Computed values

Formula  Space group  System  Method  Result
UVC2  Pnma  +2.25% uniaxial strain along [001]  HISS  near-Fermi-level density of states (DOS, window half-width ≈ 0.4 eV) 0.486 states/eV per atom
Cd₂SSe  No. 59  -  LDA  near-Fermi-level density of states (DOS, window half-width ≈ 0.4 eV) 0.298 states/eV per atom
Cu₂GeSe₃  No. 43  at 6 gigapascals  vdW-DF-cx  near-Fermi-level density of states (DOS, window half-width ≈ 0.4 eV) 0.116 states/eV per atom
CuInSbSe₄  No. 74  -  r²SCAN+D4  near-Fermi-level density of states (DOS, window half-width ≈ 0.4 eV) 0.323 states/eV per atom
Mo₃S₂Te₆Zr  No. 156  using the TiMo₃S₂Te₆ cell parameters  HSE06  near-Fermi-level density of states (DOS, window half-width ≈ 0.4 eV) 0.247 states/eV per atom
CoPt4Cu3  I4/mmm  -  BLYP  near-Fermi-level density of states (DOS, window half-width ≈ 0.4 eV) 0.971 states/eV per atom; largest atomic spin magnetic moment 1.864 Bohr magnetons
GeHfRu  No. 62  +0.5% (100) biaxial strain  SOGGA  near-Fermi-level density of states (DOS, window half-width ≈ 0.4 eV) 0.433 states/eV per atom
Hf₁₁Mo  No. 71  -  LDA  near-Fermi-level density of states (DOS, window half-width ≈ 0.4 eV) 1.213 states/eV per atom